First-principles data

Rb2In4IClBr4 (No. 65) was studied in HSE (remark: doubtful: the cell and its end members may not have kept one structure), where its energy of mixing from RbIn2ClBr2 and RbIn2IBr2 in the I4/mmm structure equals 6.733 meV/atom.